compound  symmetry  functional  result
ordered Ba$_{0.25}$Ca$_{0.75}$F$_{2}$  Pm$\bar{3}$m  HSE06  calculated least direct gap 8.96 eV; calculated band gap with spin-orbit coupling 8.56 eV
Ga$_{2}$SiTa$_{5}$  I4/mcm  r2SCAN  states at the Fermi level per eV per atom of its element (Ta 5d) 0.52; states at the Fermi level per eV per atom of its element (Ga 4s) 0.013; states at the Fermi level per eV per atom of its element (Ga 4p) 0.15; states at the Fermi level per eV per atom of its element (Si 3p) 0.081
Ga$_{3}$NiTa$_{2}$  P6$_{3}$/mmc  r2SCAN  bulk modulus 191 GPa
ScMg5Rh6  Cmmm  r2SCAN  shear modulus 66.0 GPa; Young's modulus 170 GPa; Poisson ratio 0.28; density 7.22 g/cm³; hydrostatic bulk modulus 131 GPa; universal anisotropy index 0.09
MnRhSn$_{4}$  I422  r2SCAN  shear modulus 50.3 GPa; Young's modulus 126 GPa; Poisson ratio 0.26; density 8.68 g/cm³; hydrostatic bulk modulus 85.9 GPa; universal anisotropy index 0.19
NiPd$_{14}$Pt  Amm2  r2SCAN with spin–orbit coupling  magnetic anisotropy constant 0.14 MJ/m³; magnetic anisotropy energy 0.21 meV per magnetic atom; spin magnetisation 0.36 T
FeRuV$_{6}$  Cmmm  r2SCAN  shear modulus 87.5 GPa; Young's modulus 225 GPa; Poisson ratio 0.28; density 7.50 g/cm³; hydrostatic bulk modulus 173 GPa; universal anisotropy index 0.69
ordered Hf$_{2}$Se$_{2.5}$S$_{0.5}$  C2/m  r2SCAN  formation energy -1.5 eV per atom